First-principles data

Task: estimate the ωB97M-V//r2SCAN+rVV10 with a CCSD(T) cluster correction result for the ligand transfer F* + HBr → Br* + HF, which hands Br to a top Si atom (originally bonded to 3 O and 1 F) on am-SiO2 with 4.1 F per nm² of surface (surface area of 1.45 nm² per cell) (remark: r2SCAN+rVV10 missed its lab check on barriers; one patch of a glass that a learned potential made; the surface is metastable, as it has a lower form).
Answer: activation energy from the adsorbed state 2.22 eV, apparent activation barrier relative to the separated reactants 1.88 eV, reverse barrier from the adsorbed products 1.36 eV and overall barrier including desorption (largest rise from any state to a later one) 2.22 eV